DFT-PBEsol run on S interstitial solute at the 70° (10 6̄ 4̄ 1)/(8 6̄ 2̄ 9̄) asymmetric GB in hcp-Ru, rank 69 among 76 sites, lowest MLIP energy first, solute density 0.99 nm⁻² (remark: not checked against measurements) finished: solute segregation energy with respect to the most stable solute site in bulk Ru (negative for attraction) = 0.22 eV